Calculated properties

- BaSrMoWO8 [I-4m2]: WC energy of mixing from BaSrMo2O8 and BaSrW2O8 in the I-4m2 structure -0.787 meV/atom